First-principles data

Within MS0, ordered Zr$_{0.5}$Ti$_{0.5}$NiGe$_2$ (P4mm) (15 GPa) (remark: doubtful: the cell isn't fully relaxed) is found to have a mean atomic volume of 13.7 Å3/atom. Within r2SCAN+D3(BJ), boron sulfide (Cmc2$_1$) (under uniaxial strain of -0.5% in the [100] direction) is found to have an energy difference ΔE with respect to the unstrained lattice of 0.202 meV/atom and a uniaxial tensile stress (negative in compression) of -0.925 GPa. TaNi$_5$ (F$\bar{4}$3m) (under uniaxial strain of -2.4% in the [111] direction) was studied in EAM (force field) (remark: without LO-TO splitting), where its highest Γ-point phonon frequency equals 472 1/cm. WTiC$_2$ (Amm2) was studied in DFT-r2SCAN, where its heat of formation equals -0.25 eV atom⁻¹. TiNbGe (P4/nmm) was studied in PET-OMAD-S (machine-learned potential), where its mean atomic volume equals 16.0 Å3/atom. wurtzite beryllium selenide (applied [1$\bar{1}$00]–[11$\bar{2}$0] shear of +3%) was studied in GW (G0W0@r2SCAN), where its calculated VBM–CBM gap equals 4.44 eV. Experimentally, unstrained BeSe (adamantine, F-43m) has a band gap of 4.3 eV (300 K). InGa$_4$AlSb$_6$ (P3m1) (under uniaxial strain of -4.5% in the [11$\bar{2}$0] direction) was studied in DFT-PBEsol, where its wavenumber of the lowest-lying optical phonon at the Brillouin zone centre (negative if imaginary) equals 24.90 1/cm. Within DFT-HSE06, K$_2$TlCl$_3$ (Immm) (+1.5% (100) biaxial strain) is found to have a calculated minimum direct energy gap of 4.945 eV, an energy difference ΔE with respect to the unstrained lattice of 1.384 meV/atom and an average of the two in-plane principal stresses (tension taken as positive) of 0.440 GPa.